## individual Ti adatom at the Mg(0001) B-step with triangular microfacets
r2SCAN+rVV10 results
remark: this method missed its lab check on barriers; the adatom is metastable, as it's lower once it enters or rearranges the surface
ledge diffusion barrier, hopping at the foot of the step: 0.158 eV
step-descent barrier by hopping, from the upper step edge: 0.570 eV
step-descent barrier by exchange, from the upper step edge: 0.003 eV